Calculated properties

cobalt triphosphide(211) surface in Im-3, no. 204, outermost layer a half-occupied layer of Co, subsurface P and, on the other side, outermost layer P, subsurface a half-occupied layer of Co and P / DFT (r2SCAN) / mean surface energy 1.84 J/m² / mean tensile surface stress averaged over directions -0.1 N/m
LaCo4B4(100) surface in P42/n, no. 86, outermost layer Co, subsurface Co and B and, on the other side, outermost layer La, subsurface Co / DFT (r2SCAN) / mean surface energy 1.97 J/m² / mean tensile surface stress averaged over directions 0.8 N/m
Cu2ZnSiTe2S2(110) surface in C2, no. 5, outermost layer a half-occupied layer of Zn, subsurface Te and, on the other side, outermost layer a half-occupied layer of Zn, subsurface S / DFT (r2SCAN) / mean surface energy 0.44 J/m² / mean tensile surface stress averaged over directions 0.1 N/m
Li2Ca3N6(140) surface in Pmma, no. 51, outermost layer 0.5 Ca (out of CaN), subsurface 0.5 N (out of 2 N), 0.5 N (out of 2 N), 0.5 N (out of CaN), a half-occupied layer of Li, a half-occupied layer of Ca, a half-occupied layer of Li, CaN0.5 (out of CaN), 1.5 N (out of 2 N), 1.5 N (out of 2 N), Ca0.5N (out of CaN) and Li / DFT (r2SCAN) / mean surface energy 0.91 J/m² / mean tensile surface stress averaged over directions 0.1 N/m
Ta2S3 in P21/m, (20-1) surface, ending in half a plane of Ta over half a plane of S, S and 2 S and, on the other side, ending in S over half a plane of S, half a plane of Ta and 2 Ta / DFT (r2SCAN) / mean surface energy 0.63 J/m² / mean tensile surface stress averaged over directions 0.2 N/m
Fe3SnGe(0001) surface in R-3m, no. 166, outermost layer Fe3Ge, subsurface Fe3Ge and, on the other side, outermost layer 2 Sn, subsurface Fe3Ge / DFT (r2SCAN) / mean surface energy 0.97 J/m² / mean tensile surface stress averaged over directions 2.3 N/m
Sr2RuIrO6(0001) surface in R-3, no. 148, outermost layer Ir, subsurface SrO3 and, on the other side, outermost layer SrO3, subsurface Ru / DFT (r2SCAN) / mean surface energy 1.35 J/m² / mean tensile surface stress averaged over directions -0.9 N/m
IrGe4(10-10) surface in P3121, no. 152, outermost layer Ge, subsurface Ir and, on the other side, outermost layer Ge, subsurface Ge and IrGe2 / DFT (r2SCAN) / mean surface energy 1.10 J/m² / mean tensile surface stress averaged over directions 1.1 N/m
defect chalcopyrite CdGa2Se4 in I-4, (112) surface, ending in 1.5 Se (out of 2 Se) over CdGa2 and, on the other side, ending in Se over 0.5 Se (out of 2 Se) and Se / r2SCAN+rVV10 / mean surface energy 0.76 J/m² / filled surface states above valence top 0.55 eV / mean tensile surface stress averaged over directions 0.6 N/m
Sr(VO)2(AsO4)2 in P212121, (011) surface, ending in O3As (out of O5As) over O, As (out of OAs2) and O and, on the other side, ending in OAs (out of OAs2) over 2 O (out of O5As) and OAs / r2SCAN+U / mean surface energy 0.83 J/m² / empty surface states below conduction bottom 0.36 eV / mean tensile surface stress averaged over directions 0.3 N/m
Y6Al2O(100) surface in Fm-3m, no. 225, outermost layer Y4O, subsurface Y2Al2 and, on the other side, outermost layer Y2Al2, subsurface Y4O / DFT (r2SCAN) / mean surface energy 1.02 J/m² / mean tensile surface stress averaged over directions 1.4 N/m
Ti5Ga3(10-10) surface in P63/mcm, no. 193, outermost layer TiGa, subsurface Ti and, on the other side, outermost layer Ti, subsurface Ti and Ga / DFT (r2SCAN) / mean surface energy 2.02 J/m² / mean tensile surface stress averaged over directions 1.4 N/m
Mg3Pd4In(101) surface in I4/mmm, no. 139, outermost layer Pd, subsurface Mg, Pd and In and, on the other side, outermost layer Mg, subsurface Pd, Mg, Pd and In / DFT (r2SCAN) / mean surface energy 1.31 J/m² / mean tensile surface stress averaged over directions 1.2 N/m
Nb4CoSi(001) surface in P4/mcc, no. 124, outermost layer CoSi, subsurface 4 Nb and, on the other side, outermost layer 4 Nb, subsurface CoSi / DFT (r2SCAN) / mean surface energy 2.68 J/m² / mean tensile surface stress averaged over directions 2.2 N/m
SrSn3Se4(010) surface in Cmmm, no. 65, outermost layer SrSnSe2, subsurface Sn2Se2 and, on the other side, outermost layer Sn2Se2, subsurface SrSnSe2 / r2SCAN+rVV10 / mean surface energy 0.36 J/m² / mean tensile surface stress averaged over directions 0.2 N/m
C4H10N2O10Zn(001) surface in C2/c, no. 15, outermost layer 2 O, subsurface O, N and Zn and, on the other side, outermost layer H, subsurface O and H / r2SCAN+rVV10 / mean surface energy 0.35 J/m² / filled surface states above valence top 0.50 eV / mean tensile surface stress averaged over directions 0.2 N/m
GST225(001) surface in Cm, no. 8, outermost layer Te, subsurface Te and Sb and, on the other side, outermost layer GeTe, subsurface GeTe, Te and Sb / r2SCAN+rVV10 / mean surface energy 0.32 J/m² / mean tensile surface stress averaged over directions 0.1 N/m
CoIn3(100) surface in P42/mnm, no. 136, outermost layer 2 In, subsurface CoIn2 and, on the other side, outermost layer CoIn2, subsurface CoIn2 / DFT (r2SCAN) / mean surface energy 0.94 J/m² / mean tensile surface stress averaged over directions 1.9 N/m
ScMgPt2Ga4 in Amm2, (100) surface, ending in Ga over MgPt and, on the other side, ending in Ga over ScPt / DFT (r2SCAN) / mean surface energy 1.32 J/m² / mean tensile surface stress averaged over directions 1.8 N/m
HfTaFe4 in F-43m, (110) surface, ending in 2 Fe over HfTaFe2 and, on the other side, ending in HfTaFe2 over 2 Fe / DFT (r2SCAN) / mean surface energy 2.81 J/m² / mean tensile surface stress averaged over directions 1.9 N/m
SrPdSnGe2(101) surface in I4mm, no. 107, outermost layer a half-occupied layer of Sr, subsurface Ge / DFT (r2SCAN) / mean surface energy 0.83 J/m² / mean tensile surface stress averaged over directions 1.0 N/m
YZn12(100) surface in I4/mmm, no. 139, outermost layer Zn, subsurface Zn and 4 Zn and, on the other side, outermost layer YZn4, subsurface Zn / DFT (r2SCAN) / mean surface energy 1.16 J/m² / mean tensile surface stress averaged over directions 2.0 N/m
Fe3Ga4 in C2/m, (11-1) surface, ending in FeGa over FeGa and Ga and, on the other side, ending in Fe over FeGa / DFT (r2SCAN) / mean surface energy 1.49 J/m² / mean tensile surface stress averaged over directions 0.9 N/m
Ca8Sb5Te in I-4, (301) surface, ending in Ca over Sb and, on the other side, ending in CaSbTe over 2 Ca / r2SCAN+rVV10 / mean surface energy 0.81 J/m² / mean tensile surface stress averaged over directions 0.4 N/m